DFT results

Crystal; Symmetry; System; Functional; Remark; Result
bromine(I) chloride; Cmcm; (100)-plane biaxial strain: +0.5%; rVV10; doubtful: it relaxed to a cell whose proportions differ from the given one's by over 8%; min. optical phonon freq. at Γ (imag. as negative) 46.07 cm-1
Ca3 Ga2 O6; I4/mmm; P = 3 GPa; r2SCAN; -; "min. optical phonon freq. at Γ (imag. as negative) 95.59 cm-1; average high-frequency dielectric constant 3.710; orientationally averaged refractive index in the long-wavelength limit 1.926; optical anisotropy Δn (ne − no) -0.041"
Al3PAs2; P3m1; -; PET-OMAD-S (machine-learned potential); -; "min. optical phonon freq. at Γ (imag. as negative) 59.95 cm-1; average lattice thermal conductivity at room temperature 43.27 W m⁻¹ K⁻¹; lattice thermal conductivity perpendicular to the c axis at room temperature 48.05 W m⁻¹ K⁻¹; κL along the c axis at room temperature 33.71 W m⁻¹ K⁻¹; isotropic average of the lattice thermal conductivity tensor at room temperature in the absence of isotopic disorder 43.27 W m⁻¹ K⁻¹"
Co1 In2 Sn1; P6_3/mmc; -; PBEsol; -; min. optical phonon freq. at Γ (imag. as negative) 44.35 cm-1
ordered Sn0.5Ge0.5Se2; C2/m; (100)-plane biaxial strain: -0.75%; PET-OMAD-S+D3(BJ) (machine-learned potential); doubtful: it relaxed to a cell whose proportions differ from the given one's by over 8%; min. optical phonon freq. at Γ (imag. as negative) 61.12 cm-1
Ir3 Nb1; Pm-3m; P = 2 GPa; HSE12; -; min. optical phonon freq. at Γ (imag. as negative) 147.1 cm-1
beta-cristobalite silicon(IV) oxide; I-42d; (110)-plane biaxial strain: +3%; PBEsol; -; min. optical phonon freq. at Γ (imag. as negative) 104.1 cm-1
Bi2 Cd1 Sr2; Cmc2_1; lattice parameters set to Sr2CdSb2 values; r2SCAN; -; min. optical phonon freq. at Γ (imag. as negative) 42.15 cm-1
V3N; P6322; on the lattice of Co3N; r2SCAN; -; min. optical phonon freq. at Γ (imag. as negative) -124.6 cm-1
α-tungstia; P4/nmm; -; r2SCAN; -; min. optical phonon freq. at Γ (imag. as negative) -172.4 cm-1
GaAl5N5Sb; P3m1; -; PBEsol; -; min. optical phonon freq. at Γ (imag. as negative) 18.29 cm-1
Al1 B4 N5; Imm2; P = 6 GPa; PBEsol; -; "min. optical phonon freq. at Γ (imag. as negative) 291.9 cm-1; average lattice thermal conductivity at room temperature 223.5 W m⁻¹ K⁻¹; isotropic average of the lattice thermal conductivity tensor at room temperature in the absence of isotopic disorder 254.5 W m⁻¹ K⁻¹"
C1 Ge1 Si6; P3m1; -; GFN1-xTB (tight binding); -; min. optical phonon freq. at Γ (imag. as negative) 30.50 cm-1
rubidium iodate; R3m; -; r²SCAN+D4; -; "min. optical phonon freq. at Γ (imag. as negative) 81.84 cm-1; average high-frequency dielectric constant 3.392; orientationally averaged refractive index in the long-wavelength limit 1.842; optical anisotropy Δn (ne − no) -0.137"
Ge13 Si1; I-4m2; -; r2SCAN; -; "min. optical phonon freq. at Γ (imag. as negative) 52.85 cm-1; average lattice thermal conductivity at room temperature 39.18 W m⁻¹ K⁻¹; lattice thermal conductivity perpendicular to the c axis at room temperature 45.30 W m⁻¹ K⁻¹; isotropic average of the lattice thermal conductivity tensor at room temperature in the absence of isotopic disorder 43.94 W m⁻¹ K⁻¹"
Fe3 La2 Si6 Y1; C2/m; strained +1.12% in shear between [100] and [010]; PBEsol; -; min. optical phonon freq. at Γ (imag. as negative) 104.6 cm-1